When an In atom (neighbours O at 2.07, 2.09, 2.12 and 2.40 Å; nearest metal Ga at 2.92 Å; 2.31 Å from the defect) with the most spin in its sphere at an O vacancy holding one H (charge 0; as H on metal; the missing O was bonded to 3 In; nearest metals In at 2.0 Å, In at 2.3 Å, In at 2.5 Å, In at 3.0 Å and In at 3.5 Å) in amorphous In-Ga-Zn oxide (In:Ga:Zn = 3:2:1) is calculated with HSE06 on r²SCAN geometries (remark: not checked against measurements; a learned potential made the glass; it may ionize in a larger cell; this method's Ga and In couplings were 30 to 70% too small in two measured radicals; the isotropic part lacks core polarization; this form is never the stable one in HSE06), the Fermi contact term for ¹¹⁵In is 2631 MHz, the A_min(¹¹⁵In) (hyperfine principal value of smallest magnitude) is 2567 MHz, the principal ¹¹⁵In hyperfine coupling constant of intermediate magnitude is 2570 MHz and the principal ¹¹⁵In hyperfine coupling constant of greatest magnitude is 2756 MHz.
When an In atom (neighbours O at 2.07, 2.12, 2.16, 2.51 and 2.55 Å; nearest metal In at 3.14 Å; 2.01 Å from the defect) with the most spin in its sphere at an O vacancy (charge +1; the missing O was bonded to 3 In; nearest metals In at 1.9 Å, In at 2.0 Å, In at 2.6 Å, Ga at 2.9 Å and In at 3.1 Å) in low-density a-InGaZnO4 model with ρ = 5.53 g·cm⁻³ is calculated with HSE06 on r²SCAN geometries (remark: not checked against measurements; a learned potential made the glass; this method's Ga and In couplings were 30 to 70% too small in two measured radicals; the isotropic part lacks core polarization; this form is never the stable one in HSE06), the Fermi contact term for ¹¹⁵In is 2487 MHz, the A_min(¹¹⁵In) (hyperfine principal value of smallest magnitude) is 2414 MHz, the principal ¹¹⁵In hyperfine coupling constant of intermediate magnitude is 2416 MHz and the principal ¹¹⁵In hyperfine coupling constant of greatest magnitude is 2632 MHz.
When an In atom (neighbours O at 2.00, 2.03, 2.08, 2.36 and 2.45 Å; nearest metal Ga at 3.01 Å; 4.17 Å from the defect) at interstitial H (charge 0; as H on metal; nearest metals Zn at 1.7 Å, Zn at 1.8 Å, Ga at 2.9 Å, Ga at 3.0 Å and In at 3.1 Å) in amorphous In-Ga-Zn-O (In:Ga:Zn = 1:4:1) is calculated with HSE06 on r²SCAN geometries (remark: a learned potential made the glass; the structure isn't a minimum in HSE06; this method's Ga and In couplings were 30 to 70% too small in two measured radicals; the isotropic part lacks core polarization; this form is never the stable one in HSE06), the Fermi contact term for ¹¹⁵In is -19.7 MHz, the A_min(¹¹⁵In) (hyperfine principal value of smallest magnitude) is -17.7 MHz, the principal ¹¹⁵In hyperfine coupling constant of intermediate magnitude is -20.4 MHz and the principal ¹¹⁵In hyperfine coupling constant of greatest magnitude is -20.9 MHz.
We ran LAK on r²SCAN geometries on an In atom (neighbours O at 2.06, 2.08, 2.11, 2.15 and 2.44 Å; nearest metal In at 3.26 Å; 5.48 Å from the defect) at an O vacancy holding one H (charge 0; as H on metal; the missing O was bonded to 2 In and 1 Ga; nearest metals Ga at 1.9 Å, In at 2.2 Å, In at 2.3 Å, In at 3.4 Å and In at 3.5 Å) in amorphous In-Ga-O with In:Ga = 2:1 (remark: not checked against measurements; a learned potential made the glass; the isotropic part lacks core polarization; this form is never the stable one in HSE06) and found that its Fermi contact term for ¹¹⁵In is 55.1 MHz, its A_min(¹¹⁵In) (hyperfine principal value of smallest magnitude) is 53.5 MHz, its principal ¹¹⁵In hyperfine coupling constant of intermediate magnitude is 54.1 MHz and its principal ¹¹⁵In hyperfine coupling constant of greatest magnitude is 57.8 MHz.
We ran LAK on r²SCAN geometries on an In atom (neighbours O at 2.10, 2.12, 2.13 and 2.20 Å; nearest metal Ga at 3.13 Å; 2.39 Å from the defect) at an O vacancy (charge +1; the missing O was bonded to 2 In and 1 Ga; nearest metals Ga at 2.0 Å, In at 2.3 Å, In at 2.4 Å, Ga at 2.9 Å and In at 3.5 Å) in amorphous In-Ga-O with In:Ga = 3:1 (remark: not checked against measurements; a learned potential made the glass; it may ionize in a larger cell; the isotropic part lacks core polarization; this form is never the stable one in HSE06) and found that its Fermi contact term for ¹¹⁵In is 419 MHz, its A_min(¹¹⁵In) (hyperfine principal value of smallest magnitude) is 409 MHz, its principal ¹¹⁵In hyperfine coupling constant of intermediate magnitude is 411 MHz and its principal ¹¹⁵In hyperfine coupling constant of greatest magnitude is 439 MHz.
When an In atom (neighbours O at 2.05, 2.09, 2.13, 2.18 and 2.20 Å; nearest metal In at 3.35 Å; 4.28 Å from the defect) at an O vacancy (charge +1; the missing O was bonded to 3 Ga; nearest metals Ga at 2.0 Å, Ga at 2.0 Å, Ga at 2.4 Å, In at 3.4 Å and Ga at 3.7 Å) in amorphous In-Ga-O with In:Ga = 1:1 is calculated with r²SCAN (remark: not checked against measurements; a learned potential made the glass; it may ionize in a larger cell; this method's Ga and In couplings were 30 to 70% too small in two measured radicals; the isotropic part lacks core polarization; this form is never the stable one in HSE06), the Fermi contact term for ¹¹⁵In is 71.9 MHz, the A_min(¹¹⁵In) (hyperfine principal value of smallest magnitude) is 71.4 MHz, the principal ¹¹⁵In hyperfine coupling constant of intermediate magnitude is 71.4 MHz and the principal ¹¹⁵In hyperfine coupling constant of greatest magnitude is 72.9 MHz.
We ran HSE06 on r²SCAN geometries on an In atom (neighbours O at 2.12, 2.22, 2.23, 2.26, 2.31 and 2.31 Å; nearest metal Zn at 3.17 Å; 4.57 Å from the defect) at an O vacancy (charge +1; the missing O was bonded to 3 In and 1 Ga; nearest metals In at 1.9 Å, In at 2.0 Å, Ga at 2.4 Å, In at 2.8 Å and Zn at 3.3 Å) in amorphous In-Ga-Zn-O (In:Ga:Zn = 2:1:1) (remark: not checked against measurements; a learned potential made the glass; it may ionize in a larger cell; this method's Ga and In couplings were 30 to 70% too small in two measured radicals; the isotropic part lacks core polarization; this form is never the stable one in HSE06) and found that its Fermi contact term for ¹¹⁵In is 152 MHz, its A_min(¹¹⁵In) (hyperfine principal value of smallest magnitude) is 149 MHz, its principal ¹¹⁵In hyperfine coupling constant of intermediate magnitude is 150 MHz and its principal ¹¹⁵In hyperfine coupling constant of greatest magnitude is 158 MHz.
When an In atom (neighbours O at 2.08, 2.14, 2.26 and 2.32 Å; H at 2.01 Å; nearest metal Ga at 2.96 Å; 2.01 Å from the defect) at an O vacancy holding one H (charge 0; as H on metal; the missing O was bonded to 1 In, 1 Ga and 1 Zn; nearest metals Ga at 1.8 Å, In at 2.1 Å, Zn at 2.5 Å, Ga at 2.9 Å and Zn at 3.1 Å) in amorphous In-Ga-Zn oxide (In:Ga:Zn = 1:2:1) is calculated with HSE06 on r²SCAN geometries (remark: not checked against measurements; a learned potential made the glass; it may ionize in a larger cell; this method's Ga and In couplings were 30 to 70% too small in two measured radicals; the isotropic part lacks core polarization; this form is never the stable one in HSE06), the Fermi contact term for ¹¹⁵In is 2357 MHz, the A_min(¹¹⁵In) (hyperfine principal value of smallest magnitude) is 2304 MHz, the principal ¹¹⁵In hyperfine coupling constant of intermediate magnitude is 2307 MHz and the principal ¹¹⁵In hyperfine coupling constant of greatest magnitude is 2459 MHz.